Computed values

Calculations on the V_B^× defect in W3B2 [P4/mbm] (supercell size: 30 atoms, chemical potential limit: W-rich) with MS0 (remark: doubtful: it includes the strain energy of another functional's geometry) yield a formation energy of 0.44 eV.
With HSE06, we obtain for the V_Si^× defect in BaAu2GaSi [P4/nmm] (30-atom supercell, referenced to the pure elements) (remark: doubtful: it includes the strain energy of another functional's geometry) a formation energy of 0.17 eV.
Calculations on the V_Cu^× defect in Ir7Cu [Fm-3m] (supercell size: 32 atoms, chemical potential limit: Ir-rich) with MACE-MPA-0 (machine-learned potential) yield a formation energy of 1.77 eV.
Calculations on the V_Sc^× defect (next to 4 Au, 4 Rh and 6 Sc) in Sc3RhAu2 [P4/mmm] (24-atom supercell, referenced to the pure elements) with PET-MAD-S 1.6 (machine-learned potential) yield a formation energy of 2.74 eV.